DFT results

crystal & symmetry & method & result \\
\hline
SrSi4O9 & Ima2 & HSE06 hybrid DFT & electron complexity factor (HSE06) 1; smallest principal electron effective mass (HSE06) 0.51 mₑ; effective mass m* of electrons along the axis of largest mass from the HSE06 hybrid functional 0.52 mₑ; min[E_CB2(k) − E_CB1(k)] for k near the CBM (HSE06) 0.93 eV; assured HSE06 conduction-band complexity factor 1; assured electron density-of-states effective mass (HSE06) 0.51 mₑ \\
SrSO4 & Cmcm & HSE06 hybrid DFT & electron complexity factor (HSE06) 1; smallest principal electron effective mass (HSE06) 0.49 mₑ; effective mass m* of electrons along the axis of largest mass from the HSE06 hybrid functional 0.54 mₑ; min[E_CB2(k) − E_CB1(k)] for k near the CBM (HSE06) 2.07 eV; assured HSE06 conduction-band complexity factor 1; assured electron density-of-states effective mass (HSE06) 0.51 mₑ \\
CaAl4O7 & C2/c & HSE06 hybrid DFT & electron complexity factor (HSE06) 1; smallest principal electron effective mass (HSE06) 0.42 mₑ; effective mass m* of electrons along the axis of largest mass from the HSE06 hybrid functional 0.45 mₑ; min[E_CB2(k) − E_CB1(k)] for k near the CBM (HSE06) 2.5 eV; assured HSE06 conduction-band complexity factor 1; assured electron density-of-states effective mass (HSE06) 0.43 mₑ \\
ordered Mg0.7Zn0.3O & P-6m2, No. 187 & HSE06 hybrid DFT & electron complexity factor (HSE06) 1; smallest principal electron effective mass (HSE06) 0.34 mₑ; effective mass m* of electrons along the axis of largest mass from the HSE06 hybrid functional 0.39 mₑ; min[E_CB2(k) − E_CB1(k)] for k near the CBM (HSE06) 0.32 eV; assured HSE06 conduction-band complexity factor 1; assured electron density-of-states effective mass (HSE06) 0.35 mₑ \\
ZnBaO2 & P3121, No. 152 & HSE06 hybrid DFT & electron complexity factor (HSE06) 1; smallest principal electron effective mass (HSE06) 0.37 mₑ; effective mass m* of electrons along the axis of largest mass from the HSE06 hybrid functional 0.41 mₑ; min[E_CB2(k) − E_CB1(k)] for k near the CBM (HSE06) 1.47 eV; assured HSE06 conduction-band complexity factor 1; assured electron density-of-states effective mass (HSE06) 0.39 mₑ \\
Sr6Si2O9Te & Fm-3m, No. 225 & HSE06 hybrid DFT & electron complexity factor (HSE06) 1; smallest principal electron effective mass (HSE06) 0.45 mₑ; effective mass m* of electrons along the axis of largest mass from the HSE06 hybrid functional 0.45 mₑ; min[E_CB2(k) − E_CB1(k)] for k near the CBM (HSE06) 0.26 eV; assured HSE06 conduction-band complexity factor 1; assured electron density-of-states effective mass (HSE06) 0.41 mₑ \\
ZnSO4 & Pna21 & HSE06 hybrid DFT & electron complexity factor (HSE06) 1; smallest principal electron effective mass (HSE06) 0.46 mₑ; effective mass m* of electrons along the axis of largest mass from the HSE06 hybrid functional 0.51 mₑ; min[E_CB2(k) − E_CB1(k)] for k near the CBM (HSE06) 1.9 eV; assured HSE06 conduction-band complexity factor 1; assured electron density-of-states effective mass (HSE06) 0.48 mₑ \\
Mg2CdO3 & P-3m1 & HSE06 hybrid DFT & electron complexity factor (HSE06) 1; smallest principal electron effective mass (HSE06) 0.31 mₑ; effective mass m* of electrons along the axis of largest mass from the HSE06 hybrid functional 0.35 mₑ; assured HSE06 conduction-band complexity factor 1; assured electron density-of-states effective mass (HSE06) 0.33 mₑ; HSE06 minimum same-k energy spacing from the lowest conduction band to the next near the conduction band minimum (up to 5 eV) 3.88 eV \\
SrC2 & C2/m, No. 12 & HSE06 hybrid DFT & electron complexity factor (HSE06) 2.5; smallest principal electron effective mass (HSE06) 0.41 mₑ; effective mass m* of electrons along the axis of largest mass from the HSE06 hybrid functional 0.64 mₑ; min[E_CB2(k) − E_CB1(k)] for k near the CBM (HSE06) 2.36 eV; assured HSE06 conduction-band complexity factor 2.5; assured electron density-of-states effective mass (HSE06) 0.97 mₑ \\